DFT results

Within DFT-PBEsol, ZnCdSe2 in P4/mmm (remark: without LO-TO splitting) is found to have a highest zone-center phonon of 182 cm-1.